Calculated properties

H_O in a-GaZnO (Ga:Zn = 1:2), two H–Zn bonds (1.74 Å, 1.81 Å), first O neighbour of H at 2.68 Å, defect in the -1 charge state
functional: r²SCAN
remark: a learned potential made the glass; this method's wavenumbers just missed their lab check
wavenumber of the stiffest harmonic H mode: 1150 cm⁻¹
QTAIM charge of H: -0.47 e

Ni2Si (space group Pnma), F trapped at a vacancy of Si, F next to 10 Ni
functional: PBEsol on rescaled r2SCAN geometries
remark: not checked against measurements
vacancy trapping energy of interstitial fluorine neglecting zero-point energy (positive when trapping is favorable): 2.18 eV
F–vacancy binding energy (relative to interstitial F, positive for attraction, with r2SCAN ZPE correction): 2.21 eV

amorphous In-Ga oxide (In:Ga = 3:1), O atom (neighbours In at 2.01 Å (which has 4 O), In at 2.13 Å (6 O), In at 2.23 Å (6 O); 2.6 Å from the defect) at an O vacancy (charge +1; the missing O was bonded to 4 In; nearest metals In at 2.2 Å, In at 2.3 Å, In at 2.3 Å, In at 2.4 Å and In at 3.6 Å)
functional: r²SCAN
remark: a learned potential made the glass; it may ionize in a larger cell; this form is never the stable one in HSE06
local s spin magnetization inside the PAW sphere: 0.005 electrons
p-orbital spin population in the atom's PAW sphere: 0.035 electrons

the reaction MoHOF3* + H* → MoOF3* + H2* on Mo(110)
functional: rev-vdW-DF2
remark: this method missed its lab check; only an estimate, as no saddle converged
energy barrier measured from the isolated adsorbed reactants: 0.86 eV

Cu2O(100) with 5.6 bridging OH per nm² (a model of copper's native oxide), reaction O-H* + Ru(tmm)(CO)3 → O-Ru(CO)3(tmm·H)* (Ru(tmm)(CO)3 = tricarbonyl(trimethylenemethane)ruthenium) at a full inhibitor layer of aniline (bound by aniline + OH* → C6H6N* + H2O; 4.2 per nm²), less one molecule per cell,, 1.43 nm² cell, gas at 10 Pa
functional: transition-state theory on HSE06-D3(BJ)//r2SCAN+rVV10
remark: not checked against measurements; from a constrained structure, not a true saddle; with estimated vibrations
log10[k(250 °C)/s⁻¹] for the adsorbed precursor state reacting: -6.7

gaseous Mo(CH3O)(OH)F2
functional: PBE0-D3(BJ)//ωB97X-D3(BJ)
ΔE(triplet → singlet): 41.0 kJ mol⁻¹

a 4-atom Ta cluster on monolayer WSe2, lowest form found, unreacted with the surface
functional: rev-vdW-DF2
remark: the same calculation in r2SCAN+rVV10 missed its lab check; rests on an intact structure that is metastable against reacting with the surface
Eb = [n E_adatom/slab − E_cluster/slab − (n − 1) E_slab]/n: 3.17 eV
energy required to detach a single atom from the cluster onto the bare surface as an isolated adatom: 4.90 eV
energy to split into supported clusters of 2 and 2 atoms: 6.34 eV

uncharged aqueous species [Ti(OH)3(H2O)3], spin-1/2 octahedral complex
functional: B3LYP-D4/C-PCM with 12 explicit outer waters
mean titanium–oxygen distance for coordinated OH⁻: 1.976 angstrom
mean Ti–O(water) bond distance: 2.267 angstrom
average number of H-bonds donated to outer-shell waters: 7.7
mean number of H-bonds accepted by the solute from the outer waters: 6.3